DFT results

Compound	Symmetry	System	Theory	Remark	Axial hyperfine parameter b of ⁹¹Zr (defined by A∥ = a + 2b) [MHz]
monoclinic zirconia	P2_1/c, monoclinic	F at the O position (F_O), charge 0, spin 1/2, on the O site with 3 Zr at a mean 2.09 Å, about C1 symmetry, nucleus: Zr with 7 O at 2.08 to 2.27 Å, 3.25 Å from the atom with the most spin	HSE06	hardly checked against measurements for such a metal; the orbital term is left out, and may be large; the isotropic part lacks core polarization	-6.12
HZO	Pc, monoclinic	C at the O position complexed with the O vacancy (C_O–V_O), polar orthorhombic phase, Hf and Zr in alternate (001) planes, charge +3, spin 1/2, on the O site with 1 Hf and 2 Zr at a mean 2.11 Å and the O site with 2 Hf and 1 Zr at a mean 2.11 Å, about C1 symmetry, nucleus: Zr with 6 O at 2.04 to 2.28 Å and 1 C at 2.27 Å, 2.27 Å from the atom with the most spin	DD-PBE0 on HSE06 geometries	the isotropic part lacks core polarization	-7.07